DFT results

amorphous Se-Ge-Te-P (30 at.% Ge, 18 at.% Te and 10 at.% P, balance Se)
functional: r²SCAN
remark: a learned potential made the glass
static dielectric constant: 13.2

amorphous tantalum titanium oxide (Ta0.73Ti0.27O2.365)
functional: r²SCAN
remark: a learned potential made the glass
static dielectric constant: 21.5

amorphous silicon aluminum boron germanium oxide (Si0.39Al0.26B0.18Ge0.17O1.78)
functional: r²SCAN
remark: a learned potential made the glass
static dielectric constant: 4.71

amorphous Se-Sb-Ge-Te (26 at.% Sb, 18 at.% Ge and 9 at.% Te, balance Se)
functional: r²SCAN
remark: a learned potential made the glass
static dielectric constant: 25.0

amorphous HfAlSiON (28 at.% Hf, 10 at.% Al, 2 at.% Si, 30 at.% O and 30 at.% N)
functional: r²SCAN
remark: a learned potential made the glass
static dielectric constant: 20.0

amorphous zinc silicon tungsten gallium oxide (Zn0.39Si0.28W0.2Ga0.13O1.745)
functional: r²SCAN
remark: a learned potential made the glass
static dielectric constant: 7.43

amorphous lanthanum zirconium oxide (La0.6Zr0.4O1.7)
functional: r²SCAN
remark: a learned potential made the glass
static dielectric constant: 25.5

amorphous Al70Si30 oxynitride with 25% N
functional: r²SCAN
remark: a learned potential made the glass
static dielectric constant: 8.17

amorphous SiBMgON (19.6 at.% Si, 10.6 at.% B, 9 at.% Mg, 54.8 at.% O and 6.1 at.% N)
functional: r²SCAN
remark: a learned potential made the glass
static dielectric constant: 5.68

amorphous Se-Sb (43 at.% Sb, balance Se)
functional: r²SCAN
remark: a learned potential made the glass
static dielectric constant: 29.3

amorphous SiON (35 at.% Si, 55.3 at.% O and 9.8 at.% N)
functional: r²SCAN
remark: a learned potential made the glass
static dielectric constant: 4.49

amorphous Ge50Te36S14
functional: r²SCAN
remark: a learned potential made the glass
static dielectric constant: 26.8

amorphous SiBON (27.9 at.% Si, 8.8 at.% B, 51.9 at.% O and 11.4 at.% N)
functional: r²SCAN
remark: a learned potential made the glass
static dielectric constant: 4.15

amorphous ZrON (35 at.% Zr, 55.3 at.% O and 9.8 at.% N)
functional: r²SCAN
remark: a learned potential made the glass
static dielectric constant: 24.5

amorphous silicon aluminum phosphorus oxide (Si0.4Al0.3P0.3O2)
functional: r²SCAN
remark: a learned potential made the glass
static dielectric constant: 4.48

amorphous Al40Si40Y20 oxynitride with 50% N
functional: r²SCAN
remark: a learned potential made the glass
static dielectric constant: 10.9

amorphous B50Si50 oxynitride with 15% N
functional: r²SCAN
remark: a learned potential made the glass
static dielectric constant: 4.28

amorphous silicon boron phosphorus aluminum oxide (Si0.5B0.22P0.21Al0.07O1.96)
functional: r²SCAN
remark: a learned potential made the glass
static dielectric constant: 4.13

amorphous Se-Ge-Ga-Si (25 at.% Ge, 11 at.% Ga and 5 at.% Si, balance Se)
functional: r²SCAN
remark: a learned potential made the glass
static dielectric constant: 12.9

amorphous La50Hf40Pb10 oxide
functional: r²SCAN
remark: a learned potential made the glass
static dielectric constant: 23.3

amorphous titanium lead oxide (Ti0.75Pb0.25O1.75)
functional: r²SCAN
remark: a learned potential made the glass
static dielectric constant: 31.9

amorphous Ge31Te50Se19
functional: r²SCAN
remark: a learned potential made the glass
static dielectric constant: 20.3

amorphous C38Si24B20N18 at 3.048 g/cm³
functional: r²SCAN
remark: a learned potential made the glass
static dielectric constant: 12.5

amorphous AlSiON (20.7 at.% Al, 20.7 at.% Si, 31.1 at.% O and 27.6 at.% N)
functional: r²SCAN
remark: a learned potential made the glass
static dielectric constant: 8.51